Simulation summary

the aqueous conversion of [Cu(HS)(H2O)4]⁺ (square pyramidal, doublet) to [Cu(HS)(H2O)5]⁺ (octahedral, doublet), balanced by liquid water; ligand, in any protonation state: sulfide by ωB97M-V/SMD//B3LYP-D4 with no outer waters (remark: not checked against measurements) -> standard ΔG at 25 °C 1.9 kJ mol⁻¹
aqueous conversion of [Hf(C6H4O2)(OH)2(H2O)2] (distorted octahedral, singlet, ligand bound by 2 phenolic O) to [Hf(C6H5O2)(OH)3(H2O)2] (octahedral, singlet, ligand bound by 1 phenolic O, protonated at phenolic O), balanced by liquid water; ligand, in any protonation state: catecholate by r²SCAN-D4/SMD//B3LYP-D4 with no outer waters (remark: not checked against measurements) -> standard ΔG at 25 °C 12.4 kJ mol⁻¹
aqueous conversion of [Cd(HPO4)(H2O)5] (distorted octahedral, singlet, ligand bound by 1 phosphoryl O, protonated at phosphoryl O) to [Cd(HPO4)(H2O)4] (trigonal bipyramidal, singlet, ligand bound by 1 phosphoryl O, protonated at phosphoryl O), balanced by liquid water; ligand, in any protonation state: phosphate by r²SCAN-D4/SMD//B3LYP-D4 with no outer waters (remark: not checked against measurements) -> standard ΔG at 25 °C -0.8 kJ mol⁻¹
aqueous conversion of [Ru(C3H6NO2)(H2O)4]²⁺ (octahedral, doublet, ligand bound by 1 amine N and 1 carboxyl O) to [Ru(C3H7NO2)(OH)(H2O)4]²⁺ (octahedral, doublet, ligand bound by 1 carboxyl O, protonated at amine N), balanced by liquid water; ligand, in any protonation state: L-alaninate by r²SCAN-D4/SMD//B3LYP-D4 with no outer waters (remark: not checked against measurements) -> standard ΔG at 25 °C 14.2 kJ mol⁻¹
aqueous conversion of [Mn(C2H4NO2)(H2O)4]⁺ (octahedral, sextet, ligand bound by 1 amine N and 1 carboxyl O) to [Mn(C2H4NO2)(H2O)5]⁺ (capped trigonal prismatic, sextet, ligand bound by 1 amine N and 1 carboxyl O), balanced by liquid water; ligand, in any protonation state: glycinate by LC-ωPBE-D3(BJ)/SMD//B3LYP-D4 with no outer waters (remark: not checked against measurements) -> standard ΔG at 25 °C 24.8 kJ mol⁻¹
aqueous conversion of [NbO(NH2OH)(OH)3(H2O)] (distorted octahedral, singlet, ligand bound by 1 O on N, protonated at amine N) to [NbO(NH2O)(OH)2(H2O)2] (pentagonal bipyramidal, singlet, ligand bound by 1 O on N and 1 amine N), balanced by liquid water; ligand, in any protonation state: hydroxylamine by ωB97M-V/SMD//B3LYP-D4 with no outer waters (remark: not checked against measurements) -> standard ΔG at 25 °C -4.7 kJ mol⁻¹
the aqueous conversion of [Zn(CHN4)(H2O)5]⁺ (octahedral, singlet, ligand bound by 1 ring N) to [Zn(CHN4)(H2O)4]⁺ (trigonal bipyramidal, singlet, ligand bound by 1 ring N), balanced by liquid water; ligand, in any protonation state: tetrazolate by r²SCAN-D4/SMD//B3LYP-D4 with no outer waters (remark: not checked against measurements) -> standard ΔG at 25 °C 4.7 kJ mol⁻¹
aqueous conversion of [WO2(C2H4O2)2(OH)2] (distorted octahedral, singlet, ligand bound by 2 carboxyl O, protonated at carboxyl O ×2) to [WO(C2H3O2)(C2H4O2)(OH)3] (octahedral, singlet, ligand bound by 2 carboxyl O, protonated at carboxyl O), balanced by liquid water; ligand, in any protonation state: acetate by LC-ωPBE-D3(BJ)/SMD//B3LYP-D4 with no outer waters (remark: not checked against measurements) -> standard ΔG at 25 °C 9.2 kJ mol⁻¹